## clean Ni(111), ordered monolayer of the carboxylic acid C5H10O2 (R-COOH → RCOO* + ½ H2, R = butyl), 3.85 molecules per nm², 1 per cell
r²SCAN+rVV10 on rev-vdW-DF2 geometries results
remark: not checked against measurements; uncertain by about 0.2 μB
adsorption-induced change in the spin magnetic moment of the ferromagnetic slab: 0.2 μB per molecule

## substrate-free Hf0.5Zr0.5O2 film with a thickness of 6 cation layers, cut parallel to the (001) plane of the polar Pca21 crystal, polar axis c, Hf and Zr in alternate planes, 1×2 cell, with 2 × (OH⁻ added on the positive face and H⁺ added on the negative face), doped with 2 Sc for Hf and 1 O vacancy per 53 Å² cell, dopants in the outermost cation layer at the polarization's negative face
r²SCAN+rVV10 results
remark: not checked against measurements; sensitive to the arrangement of H; the k-mesh can miss a band edge
ionization energy at the positive polar face: 6.61 eV
ionization energy of the negative polar surface: 5.58 eV
electron affinity (positive polarization face): 2.71 eV
P− surface electron affinity: 1.68 eV
computed E_gap (counting any surface states): 3.90 eV

## aqueous cleavage of the Si-H bond of SiH(CH3)2-H (a cluster model of hydrogen-rich SiC or SiCO) by HF, 3 further explicit waters, etchant at 1 mol/L, direct path with no adduct
ωB97M-V/SMD//B3LYP-D4 results
remark: this method missed its lab check
electronic energy change on forming the reactant complex from the isolated reactants: -15.1 kJ mol⁻¹
electronic energy of the transition state with respect to the isolated reactants, Si-F bond forming while Si-H breaks with transfer of 4 H: 61.3 kJ mol⁻¹
ΔE_elec of the product complex vs. separated reactants: -83.8 kJ mol⁻¹

## monoclinic ZrO2, (C_O–Cl_O) defect complex, charge -2, spin 1/2, on the O site with 4 Zr at a mean 2.21 Å and the O site with 3 Zr at a mean 2.09 Å, about C1 symmetry, nucleus: Cl with 3 Zr at 2.41 to 2.64 Å, 2 O at 2.63 to 2.69 Å and 1 C at 2.72 Å, part of the defect, 2.41 Å from the atom with the most spin
DD-PBE0 on HSE06 geometries results
remark: the isotropic part lacks core polarization
a_iso(³⁵Cl): -2.72 MHz
³⁵Cl dipolar hyperfine constant T (A∥ = a_iso + 2T): -0.40 MHz

## cubic Ga3AlP4 (P-43m, No. 215), Sr_Ga center, an ordered alloy
G0W0 from r²SCAN + r²SCAN relaxation energies results
remark: not converged with the cell's size; not checked against measurements
transition level ε(0/-) measured from the VBM: 0.65 eV

## a (001) superlattice of anatase TiO2 and GeO2, 5 and 1 cation planes in turn, stress-free, space group I-4m2
GGA-PBEsol results
remark: not checked against measurements
min. optical phonon freq. at Γ (36 atoms/cell, no NAC): 50 cm⁻¹
highest zone-centre optical phonon frequency in the 36-atom cell without LO-TO splitting: 819 cm⁻¹

## H2O2 on the pristine bixbyite Y2O3 (111) surface, coverage 0.52 per nm², intact
RPBE-D3//r²SCAN+rVV10 results
remark: at best metastable, as a reacted form is lower in r2SCAN+rVV10
binding energy to the surface (negative if bound): -1.11 eV

## SiO2 (amorphous, surface OH: 4.1 nm⁻²), band of the Si-O stretch of OH bonded to Si (mixed with the motion of the slab's own bonds; the lower in wavenumber of 2 such; 4 modes per cell) at the reacting site before the step O-H* + SiMe3(NEt2) → O-SiMe2(NEt2)* + CH4, 1.5 nm² cell
rev-vdW-DF2 results
remark: such values missed their lab check in r2SCAN+rVV10; one small patch, and a learned potential made the glass
intensity-weighted mean harmonic frequency: 935 cm⁻¹

## amorphous In-Ga-Zn-O (In:Ga:Zn = 10:1:1), O atom (bonded to 4 In; 3.51 Å from the defect) at interstitial H (charge -1; as a hydroxyl; nearest metals In at 2.5 Å, In at 2.6 Å, In at 2.7 Å, In at 2.7 Å and In at 3.0 Å)
r²SCAN results
remark: not checked against measurements; a learned potential made the glass; it may ionize in a larger cell; metals trap two of the electrons, and in HSE06 such forms are almost never as stable as charge +1; includes a lasting rearrangement of the glass; without the cell's charged background, about 0.2 eV higher per unit of positive charge; with the core hole its sign may differ
initial-state O 1s core-level binding energy shift relative to the O average in the defect-free film: -0.14 eV
initial-state contribution to the O 1s binding energy shift, referenced to the same atom with no defect present: -0.25 eV

## clean Rh(111), ordered monolayer of the carboxylic acid C9H18O2 (R-COOH → RCOO* + ½ H2, R = octyl), 5.36 molecules per nm², 1 per cell
r²SCAN+rVV10 on rev-vdW-DF2 geometries results
remark: this kind of calculation missed its lab check; such changes were mostly too negative
change in work function after coating (Δφ): -1.71 eV

## substitutional W on the Ti site in amorphous Ru50Ti50, mean over sites
PBEsol on r²SCAN geometries results
remark: not checked against measurements; a learned potential made the glass; only 1 site gave a value
E_sub (vs. bulk W and bulk Ti): 1.04 eV

## a single Ti adatom at a B step (with a triangular microfacet) of Pt(111)
transition-state theory on RPBE with PBEsol's prefactor results
remark: the same calculation in r2SCAN+rVV10 missed its lab check on barriers; the adatom is metastable, as it's lower once it enters or rearranges the surface; the program warned about an electronic state
k_hop,down per path (T = 25 °C): 2.5 s⁻¹
k_hop,down per path (T = 100 °C): 680 s⁻¹
k_hop,down per path (T = 250 °C): 410000 s⁻¹
k_hop,down per path (T = 400 °C): 1.4e+07 s⁻¹

## V_Si near the Al2O3/4H-SiC(0001) interface, 1.4 Å into the 4H-SiC from interface 2, the C face, (000-1), of 4H-SiC against Al2O3, at a site bonded to 4 C
HSE results
remark: one site in one model; a metastable level; the defect moves or rebonds away from this site; this method missed its lab check
thermodynamic transition level ε(+1/0) relative to the 4H-SiC valence band maximum: 2.61 eV
E_CBM − ε(+1/0) in 4H-SiC: 0.53 eV
thermodynamic transition level ε(+1/0) relative to the valence band maximum of amorphous Al2O3: 5.08 eV
Ec − E(+1/0), amorphous Al2O3: 0.36 eV

## gaseous BMe3(SMe2), name: (dimethyl sulfide)trimethylboron
r²SCAN-D4//ωB97X-D3(BJ) results
remark: not checked against measurements; the ion is at best metastable
anion VDE (anion is a weakly bound complex of fragments): 2.80 eV

## alpha-Al2O3 (R-3c, No. 167), (Ga_Al–V_O) defect complex, net spin 0 μB at charge 0 and 1 μB at charge -1
DD-r²SCAN + one-dimensional multiphonon theory with HSE06 coupling results
remark: from an extrapolated curve; such values missed their lab check badly, and real capture can be far faster
electron capture cross-section σn at room temperature via direct multiphonon emission, defect charge q = 0 before capture: 8.6e-16 cm²

## (20-25)[1-210] STGB in hcp Hf
PBEsol+SOC + Landauer transport results
remark: the same calculation in r2SCAN missed its lab check; a lower structure may exist
specific resistance: 1.83 fΩ m²
1 − T̄ (T̄ = mean electron transmission probability): 50.7 %
Landauer G/A: 0.2777 ×10¹⁵ S/m²

## capacitor at V = 0 (film: wurtzite ZnO (0001), both electrodes: TiC (111) with Ti termination), 8 cation planes thick, rock-salt TiC strained to fit the film, single domain, at the interface that the polarization points away from
r²SCAN+rVV10 results
remark: not checked against measurements; the electrode is strained by up to 5.7%; an interface reacted
interlayer spacing between the last cation layer of the film and the first electrode layer: 2.68 Å
interface-plane rumpling on the electrode side: 0.00 Å
area-normalized Bader charge of the adjacent half-electrode: 5.23 e/nm²
average net charge on the film's outermost oxygen atoms from Bader analysis: -1.31 e
largest outward offset of the film's O from its terminal cation layer: 0.73 Å

## Ir(100) surface carrying 3.4 adsorbed nitrogen atoms per nm², with no termination before adsorption, reaction NH3(g) → N(surface) + 3/2 H2(g), 1.18 nm² cell
r²SCAN+rVV10 results
remark: this method missed its lab check; a rebuilt layer, which a real surface needn't reach
avg. reaction energy, zero to current coverage: 0.61 eV

## vapor-phase SiF2 insertion into a bond of Ti(CH3)Cl3 producing Ti(SiF2CH3)Cl3
PW6B95-D3(BJ)//ωB97X-D3(BJ) results
remark: the same calculation in ωB97M-V missed its lab check on transition metals' reaction enthalpies
ΔH_rxn at 298 K: -134.3 kJ mol⁻¹

## beta-Ga2O3 (C2/m, No. 12), (Zr_Ga–V_Ga) defect complex, on the Ga site with 4 O neighbours at a mean 1.84 Å and the Ga site with 4 O neighbours at a mean 1.84 Å, net spin 2 μB at charge +2 and 1 μB at charge +1
DD-r²SCAN results
remark: the same atoms are lower as another defect; one charge is never the lowest (negative U); the pair isn't bound at some charges; the carrier changes its orbital on the way; one vibration describes it poorly; such barriers missed their lab check, and real ones can be far lower
non-radiative electron-capture barrier by Marcus theory, starting from charge state +2: 0.24 eV

## [Co(C6H15NO3)(H2O)2]²⁺ complex in water, distorted octahedral, quartet, ligand bound by 3 alcohol OH and 1 amine N, protonated at coordinated alcohol O ×3; ligand, in any protonation state: triethanolamine
ωB97M-V/SMD//B3LYP-D4 with no outer waters results
ε_HOMO: -9.606 eV
LUMO energy level (E_LUMO, potentially a diffuse state): 0.534 eV
continuum solvation energy: -790.9 kJ mol⁻¹
molecular dipole moment referenced to the center of mass: 3.60 D

## hexagonal Ti3SiC2 (P63/mmc, No. 194), Be_Ti center, the lowest of the inequivalent sites
optB86b-vdW on r²SCAN geometries results
remark: not checked against measurements
defect formation energy of dissolved Be, chemical potentials fixed by bulk Be and bulk Ti: 2.90 eV

## bare rutile SnO2(110), ordered monolayer of the thiol C11H25NS (R-SH → RS* + H*, R = 11-aminoundecyl, H* on a surface anion)
rev-vdW-DF2 results
remark: not checked against measurements; sensitive to the slab's thickness; a small difference, which magnifies errors
energy change per molecule added on taking the packing density from 2.33 to 3.11 per nm² (negative if energy is released): -2.3 eV
energy change per molecule added on taking the packing density from 3.11 to 4.66 per nm² (negative if energy is released): -1.0 eV

## bare Ge(100), with buckled dimers (p(2×2)), O atom (bonded to 2 H, and to Ge of the surface) of intact adsorbed H2O, coverage 0.78 per nm²
HSE06 ΔSCF on r²SCAN+rVV10 geometries results
EB(O 1s) (adsorbate-free surface E_vac = 0, calibrated to one experimental line): 539.06 eV